Computed values

## CaFeSi in P4/nmm, tetragonal
r2SCAN results
DOS(EF): 0.093 per eV per atom